formula & case & functional & remark & minimum segregation energy over all sites, relative to an interstitial site in bulk Al (negative if bound) [eV] \\
\hline
H segregant at the Σ11 (113)[1-10] STGB in fcc Al & solute concentration at the boundary of 1 atom/0.93 nm² & RPBE & the same calculation in r2SCAN missed its lab check & -0.17 \\